DFT results

Compound & Space group & Case & Functional & Remark & Result \\
\hline
CuScW$_{2}$O$_{8}$ & C2/c, no. 15 & Va$_{\mathrm{O}}^{×}$, O-rich & r2SCAN & - & formation energy 4.8 eV \\
La$_{5}$ON$_{4}$ & I4/m, no. 87 & - & PBEsol & - & formation energy -1.7 eV/atom \\
LuY$_{9}$Co$_{8}$Al$_{6}$ & Pm, no. 6 & - & r2SCAN & - & density 5.70 g/cm³; energy above competing phases 84 meV/atom; cohesive energy 4.44 eV/atom; states at Fermi level 0.60 per eV per atom \\
Ra$_{3}$Ge$_{2}$Po$_{6}$ & R-3c, no. 167 & - & r2SCAN & - & shear modulus 9 GPa; Young's modulus 23 GPa \\
Ba$_{6}$Lu$_{3}$Cu$_{4}$InO$_{10}$Se$_{4}$ & Cm, no. 8 & - & r2SCAN & - & volume 18 Å³/atom \\
Ti$_{4}$Fe$_{3}$Hg$_{2}$ & I4/mmm, no. 139 & - & r2SCAN & the magnetic order is undecided & largest atomic moment 1.81 μB; magnetisation 0.00 T; size of the spin polarisation at Fermi level 0.00 % \\
K$_{2}$Sr$_{2}$NiAs$_{2}$S$_{2}$ & Cmcm, no. 63 & - & r2SCAN & - & formation energy -1.3 eV/atom \\
ZrCu2P2 & Pnma & - & r2SCAN & - & volume 15 Å³/atom \\